Simulation summary

When PtCrSnO6 [P4_2nm, #102] (at 300 K) is calculated with r2SCAN meta-GGA, the median mean free path of heat carriers is 97 nm, the median velocity of the phonons responsible for heat conduction is 3.5 km/s and the median phonon scattering time for heat-carrying modes is 24 ps.

When L12 VCo3 (at 300 K) is calculated with r2SCAN meta-GGA, the median mean free path of heat carriers is 37 nm, the median velocity of the phonons responsible for heat conduction is 2.7 km/s and the median phonon scattering time for heat-carrying modes is 14 ps.

When Cu2ZnGeTe4 [I-4] (at 300 K) is calculated with r2SCAN+rVV10, the median mean free path of heat carriers is 150 nm, the median velocity of the phonons responsible for heat conduction is 2.1 km/s and the median phonon scattering time for heat-carrying modes is 74 ps.

We ran r2SCAN meta-GGA on Na2Ca3Si3O10 [C2/c, #15] (at 600 K) and found that its median mean free path of heat carriers is 14 nm, its median velocity of the phonons responsible for heat conduction is 3.8 km/s and its median phonon scattering time for heat-carrying modes is 3.5 ps.